LiNiScF$_{6}$ (P4$_{2}$nm) by r2SCAN+U -> hull distance 9 meV per atom, mass per unit volume 3.63 g/cm^3